DFT results

When Pt3Rh (space group Pm-3m) is calculated with GGA-PBE (remark: doubtful: the average over energy may be far from the value at the Fermi level itself, and can even change the other way), the electronic density of states near the Fermi level (within about 0.4 eV) is 1.658 states/eV per atom.

We ran revPBE on Al3FeCo2Ni2 (space group I4mm) and found that its electronic density of states near the Fermi level (within about 0.4 eV) is 0.549 states/eV per atom, its spin polarization around the Fermi energy is -19.35 % and its largest atomic spin magnetic moment is 2.892 μB.

When Pd substituting for Li in LiVO2 (space group P4/mmm) (1 in 8) is calculated with WC, the electronic density of states near the Fermi level (within about 0.4 eV) is 0.567 states/eV per atom, the total spin magnetic moment of the cell is 0.000 μB and the largest atomic spin magnetic moment is 1.424 μB.

When a neutral missing Ge atom (VGe) (site 1 of 4) in SnSi4CGe4 (space group Cm) (30-site supercell) is calculated with GFN1-xTB (tight binding), the electronic density of states near the Fermi level (within about 0.4 eV) is 0.266 states/eV per atom.

We ran r²SCAN on Sn replacing Sb (SnSb) in famatinite-type Cu3SbSe4 (on 1 of 4 sublattice sites) and found that its electronic density of states near the Fermi level (within about 0.4 eV) is 0.350 states/eV per atom.

When HfZr3Al12 (space group Amm2) is calculated with r²SCAN (remark: doubtful), the electronic density of states near the Fermi level (within about 0.4 eV) is 0.233 states/eV per atom.

We ran DFT-LDA on S replacing Se (SSe) (site 3 of 3) in Hf2Se3Te (space group P3m1) (on 1 of 12 sublattice sites) and found that its electronic density of states near the Fermi level (within about 0.4 eV) is 0.174 states/eV per atom.

We ran optB88-vdW on Sb replacing Te (SbTe) (next to 3 Re) in ReMoS2Te2 (space group P3m1) (on 1 of 8 sublattice sites) and found that its electronic density of states near the Fermi level (within about 0.4 eV) is 0.317 states/eV per atom.

When the (010) surface of orthorhombic NiGe (space group Pnma) (6.9 Å film) is calculated with GGA-PBE, the electronic density of states near the Fermi level (within about 0.4 eV) is 0.550 states/eV per atom.

When a neutral Mg-on-Sn antisite (MgSn) in L12 Mg3Sn (32-site supercell) is calculated with DFT-LDA (remark: doubtful), the electronic density of states near the Fermi level (within about 0.4 eV) is 0.419 states/eV per atom.

When vanadium replacing Mo in TaNbMo2Al12 (space group Pmmm) (on 1 of 4 sublattice sites) is calculated with rev-vdW-DF2 (remark: doubtful: the cells may differ in a second way, such as a distortion that only some of them made, so their differences needn't come from the stated change), the electronic density of states near the Fermi level (within about 0.4 eV) is 0.345 states/eV per atom.

When Rh2Bi (space group Fm-3m) is calculated with r²SCAN, the electronic density of states near the Fermi level (within about 0.4 eV) is 0.469 states/eV per atom.

When Hf2ZrTiN4 (space group C2/m) is calculated with GGA-PBEsol (remark: doubtful: it relaxed to a cell whose proportions differ from the given one's by over 8%), the electronic density of states near the Fermi level (within about 0.4 eV) is 0.365 states/eV per atom.

We ran r2SCAN+rVV10 on Ta replacing Nb (TaNb) in C15 NbCr2 (space group Fd-3m) (on 1 of 8 sublattice sites) (remark: doubtful) and found that its electronic density of states near the Fermi level (within about 0.4 eV) is 0.909 states/eV per atom.

We ran GGA-PBE on B2 AuZn and found that its electronic density of states near the Fermi level (within about 0.4 eV) is 0.239 states/eV per atom.

We ran r2SCAN+D3(BJ)-ATM on a neutral missing Ti atom (VTi) (next to 6 N) in Ti6CN5 (space group P-1) (24-site supercell) and found that its electronic density of states near the Fermi level (within about 0.4 eV) is 0.303 states/eV per atom.

We ran PBE+D3(BJ) on Nb2WMoS8 (space group Pmm2) (remark: doubtful) and found that its electronic density of states near the Fermi level (within about 0.4 eV) is 0.441 states/eV per atom.

When Ni replacing Rh (NiRh) (4-fold site) in MgRh6As4 (space group P-6m2) (on 1 of 18 sublattice sites) is calculated with GGA-PBEsol, the electronic density of states near the Fermi level (within about 0.4 eV) is 0.471 states/eV per atom.

We ran GFN1-xTB (tight binding) on a neutral missing Si atom (VSi) (site 4 of 6) in Si2CGe (space group P3m1) (36-site supercell) and found that its electronic density of states near the Fermi level (within about 0.4 eV) is 0.144 states/eV per atom.

We ran r²SCAN on OsO2 (space group P42/mnm) and found that its electronic density of states near the Fermi level (within about 0.4 eV) is 0.465 states/eV per atom.

We ran DFT-LDA on neutral interstitial C (C_i) in YSc3B8 (space group P6/mmm) (24-site supercell) and found that its electronic density of states near the Fermi level (within about 0.4 eV) is 0.296 states/eV per atom.

We ran GGA-PBE on a neutral missing S atom (VS) (3-fold site) in WS3 (space group Imma) (32-site supercell) and found that its electronic density of states near the Fermi level (within about 0.4 eV) is 0.503 states/eV per atom.

We ran DFT-LDA on Mo6C5 (space group C2/m) and found that its electronic density of states near the Fermi level (within about 0.4 eV) is 0.579 states/eV per atom.

When Zn replacing Fe (ZnFe) in LiFeO2 (space group I41/amd) (on 1 of 8 sublattice sites) is calculated with GGA-PBEsol, the electronic density of states near the Fermi level (within about 0.4 eV) is 0.596 states/eV per atom, the spin polarization around the Fermi energy is -59.19 %, the total spin magnetic moment of the cell is 18.69 μB and the largest atomic spin magnetic moment is 2.619 μB.